InGa$_3$As$_4$ in Pmm2, +1% isotropic strain within the (010) plane / HSE06 / theoretical smallest direct gap 0.764 eV / energy relative to the unstrained cell 2.185 meV/atom / mean in-plane stress, positive in tension 1.426 GPa; vs measured: In0.25Ga0.75As (alloy, F-43m): band gap 1.18 eV (film, strained on GaAs, optical measurement)
PbSc$_2$RuO$_6$ in R3 / PBEsol / net magnetic moment 0.20 μB/atom
InAl3P2As2 in Amm2 / r²SCAN+SOC / volume 22.9 Å³/atom
InGa$_2$N$_3$ in Imm2 / LDA / theoretical band gap 0.85 eV
PtAlSi in F$\bar{4}$3m / r²SCAN (remark: doubtful: two programs disagree under PBEsol) / electron-phonon coupling constant λ 0.479
MgYRhCu in F$\bar{4}$3m / PBEsol / formation energy -0.37 eV/atom
K2SnSeTe in P21/m / PBEsol / formation energy -0.82 eV/atom
Nb$_{10}$GaGe in C2/m / PET-MAD-S 1.6 (machine-learned potential) / transverse speed of sound in a polycrystal 2.308 km/s / elastic Debye temperature 297.4 K
Cd4MgZnSe5Te in Cm, -3% biaxial strain in the (001) plane, other dimensions held / LDA / theoretical smallest direct gap 0.640 eV
VNi$_2$Ga in P4/mmm / r²SCAN / lattice constant a 2.623 Å / lattice constant c 6.851 Å / density 8.386 g/cm³ / mean distance to the nearest neighbour 2.510 Å
Sr$_3$Ga$_2$SnSi in Imm2, applied [001]–[100] shear of +2.25% / PET-OMAD-S (machine-learned potential) / energy relative to the unstrained cell 1.154 meV/atom / shear stress 0.567 GPa
B2 NiAl in Pm-3m, +6.75% shear strain between [001] and [110] / HSEsol / theoretical band gap 0.00 eV; vs measured: unstrained NiAl (CsCl structure, Pm-3m): band gap 0 eV (metallic, no gap)
Y3Ag2Ga in P4/mmm / r²SCAN+D3(BJ) / volume 23.0 Å³/atom
NaGeSb in P63mc / GW (G0W0@HSE06) / theoretical smallest direct gap 1.171 eV
Nb4ZnGaC2 in P-6m2 / SevenNet-0 (machine-learned potential) / bulk modulus 146 GPa
Bi$_2$InSbSe$_6$ in Pm / HSE06 / density 6.303 g/cm³ / mean distance to the nearest neighbour 2.786 Å / lattice constant a 7.046 Å / lattice constant b 4.054 Å / lattice constant c 10.58 Å / β of the conventional cell 100.4 °
SrCaZn in P4/nmm / r²SCAN+D4 / density of states within about 0.2 eV of the Fermi level 1.071 states/eV per atom
CdHg$_3$S$_3$Te in Pmn2$_1$ / PBEsol / transverse speed of sound in a polycrystal 1.434 km/s / elastic Debye temperature 160.0 K
TaIr$_7$ in Fm$\bar{3}$m / rSCAN / theoretical band gap 0.00 eV
B$_5$N$_4$P in I$\bar{4}$ / AM05 / theoretical smallest direct gap 3.588 eV
IrGe$_2$ in Fm$\bar{3}$m / PBEsol (remark: doubtful) / mean Fermi velocity 7.232 10⁵ m/s
RbKCaSnO$_4$ in P2/m, +1.5% isotropic strain within the (001) plane / r²SCAN / lowest optical phonon at the zone centre (negative if imaginary) 72.32 cm⁻¹ / mean electronic relative permittivity 3.427 / long-wavelength refractive index (mean over directions) 1.851
MoV$_2$N in C2/m / PET-OMat-S (machine-learned potential) / bulk modulus 235 GPa
MnRhTe in F$\bar{4}$3m / r²SCAN (remark: without LO-TO splitting) / highest zone-center phonon frequency 194 cm-1